Computed values

Q: What does LAK on r2SCAN geometries give for an O atom (bonded to 2 In and 2 Ga; 3.22 Å from the defect) at interstitial H (charge -1; as H on metal; nearest metals Zn at 1.7 Å, Zn at 1.8 Å, Ga at 3.1 Å, Zn at 3.1 Å and Ga at 3.2 Å) in In-Ga-Zn oxide (amorphous, 3:2:1 metal atomic ratio) (remark: such values missed their lab check; a learned potential made the glass; usually not the lowest form at this charge)?
A: The ¹⁷O quadrupole coupling C_Q (eQV_zz/h) is 2.87 MHz.

Q: What does HSE06 on r2SCAN geometries give for an O atom (bonded to 3 Ga and 1 Zn; to 2 Ga and 1 Zn without the defect; 2.47 Å from the defect) at interstitial H (charge -1; as H on metal; nearest metals Ga at 1.7 Å, Zn at 1.9 Å, Zn at 2.6 Å, Ga at 3.1 Å and Ga at 3.3 Å) in In-Ga-Zn oxide (amorphous, 1:4:1 metal atomic ratio) (remark: such values missed their lab check; a learned potential made the glass; usually not the lowest form at this charge)?
A: The ¹⁷O quadrupole coupling C_Q (eQV_zz/h) is 3.28 MHz.